In5Al3P7Sb [Pm], As substituting for P (site 7 of 7), 1 in 14; TPSS (remark: doubtful: it includes the strain energy of another functional's geometry); energy of substitution: 0.1 eV
AgCuFe₂O₄ [P-6m2], substitutional manganese on the silver site, 1 in every 4 substituted; r²SCAN+rVV10 (remark: doubtful: it includes the strain energy of another functional's geometry); energy of substitution: -1.1 eV
MgY₃O [R-3m], substitutional calcium on the magnesium site, 1 in every 7 substituted; PET-OMAD-S (machine-learned potential); energy of substitution: 1.3 eV
MAX-phase Ti₂GaN, substitutional zirconium on the titanium site, 1 in every 16 substituted; PBEsol; energy of substitution: 0.5 eV
TiTaCo₂Al₄ [P4mm], substitutional vanadium on the tantalum site, 1 in every 4 substituted; HSE06; energy of substitution: 0.3 eV
6R-TaS₂, substitutional carbon on the sulfur site (site 3 of 4), 1 in every 16 substituted; PET-OMAD-S (machine-learned potential) (remark: doubtful: it includes the strain energy of another functional's geometry); energy of substitution: 3.3 eV
YAg₈Al₄ [C2/m], substitutional copper on the silver site (12-fold site), 1 in every 16 substituted; GAM (remark: doubtful: it includes the strain energy of another functional's geometry); energy of substitution: -0.2 eV
antiperovskite Rb₃AuO, substitutional nitrogen on the oxygen site, 1 in every 7 substituted; SevenNet-0 (machine-learned potential) (remark: doubtful); energy of substitution: 4.7 eV
ScAu₂Zn [Fm-3m], substitutional yttrium on the scandium site, 1 in every 8 substituted; PBEsol; energy of substitution: 0.0 eV
AuCu₄Sn [F-43m], substitutional indium on the tin site, 1 in every 4 substituted; r²SCAN+SOC (remark: doubtful); energy of substitution: -0.4 eV
La₃Fe₂Sn₇ [P2/m], substitutional yttrium on the lanthanum site (next to 4 Fe and 10 Sn), 1 in every 6 substituted; r²SCAN (remark: doubtful: it includes the strain energy of another functional's geometry); energy of substitution: 0.7 eV
h-YInO₃, substitutional germanium on the oxygen site (site 3 of 4), 1 in every 18 substituted; MACE-MPA-0 (machine-learned potential); energy of substitution: 7.4 eV
enargite-type Cu₃SbS₄, substitutional hafnium on the antimony site, 1 in every 4 substituted; PBEsol; energy of substitution: -3.5 eV
B11 TiAg, substitutional tungsten on the silver site, 1 in every 16 substituted; WC (remark: doubtful: it includes the strain energy of another functional's geometry); energy of substitution: 2.1 eV
Sr₂Pd₃ [C2/c], substitutional barium on the strontium site, 1 in every 12 substituted; PBEsol; energy of substitution: 0.1 eV
YVOSe₂ [C2/m], substitutional calcium on the yttrium site, 1 in every 6 substituted; r²SCAN; energy of substitution: 1.3 eV
ordered Cd₀.₂Hg₀.₈Te [Cm], substitutional indium on the mercury site (site 2 of 2), 1 in every 12 substituted; r²SCAN (remark: doubtful); energy of substitution: -0.1 eV
MoO₃-II [P2₁/m], substitutional chromium on the molybdenum site, 1 in every 8 substituted; r²SCAN (remark: doubtful: it includes the strain energy of another functional's geometry); energy of substitution: 2.2 eV
ordered MgHf₀.₅Zr₀.₅N₂ [P2/m], substitutional bismuth on the zirconium site, 1 in every 4 substituted; r²SCAN; energy of substitution: 8.0 eV
PtPd₃Ni₄Si₈ [Pm], substitutional aluminum on the nickel site (10-fold site), 1 in every 8 substituted; r²SCAN; energy of substitution: 2.1 eV
AgAlS₂ [P3m1], substitutional lead on the aluminum site, 1 in every 9 substituted; WC (remark: doubtful: it includes the strain energy of another functional's geometry); energy of substitution: 3.0 eV
AgCu₄AuSn₂ [Amm2], substitutional zinc on the silver site, 1 in every 4 substituted; PBEsol; energy of substitution: -0.1 eV
TiPtSe4, Nb substituting for Ti in a sheet, 1 in 6; PET-OMAD-S (machine-learned potential); energy of substitution: 0.9 eV
wurtzite AlN [P6₃mc], substitutional lithium on the aluminum site, 1 in every 36 substituted; HSE06 (remark: doubtful: it includes the strain energy of another functional's geometry); energy of substitution: 6.8 eV
Sc₂SbBi [Pbcm], substitutional selenium on the bismuth site, 1 in every 8 substituted; LDA (remark: doubtful: it includes the strain energy of another functional's geometry); energy of substitution: -1.7 eV
Ga₅AlP₂Sb₄ [P3m1], substitutional cadmium on the aluminum site, 1 in every 4 substituted; r²SCAN; energy of substitution: 0.8 eV
Zr₂V₃Cr [R-3m], substitutional titanium on the vanadium site, 1 in every 12 substituted; HSE06; energy of substitution: 0.3 eV
D0c Pt₃Al, substitutional magnesium on the aluminum site, 1 in every 8 substituted; HSE06; energy of substitution: 0.8 eV
ZrPtIn₅ [P4/mmm], substitutional lead on the indium site (11-fold site), 1 in every 20 substituted; HSE06; energy of substitution: 0.9 eV
TiPdGe [P31m], substitutional niobium on the palladium site, 1 in every 9 substituted; PET-OMat-S (machine-learned potential); energy of substitution: 0.2 eV
bcc W, tin at a substitutional site, 1 in every 54 substituted; r²SCAN+SOC (remark: doubtful); energy of substitution: 1.6 eV
SnSi3CGe3 [Pmm2], P substituting for C, 1 in 4; PET-MAD-S 1.6 (machine-learned potential); energy of substitution: -1.8 eV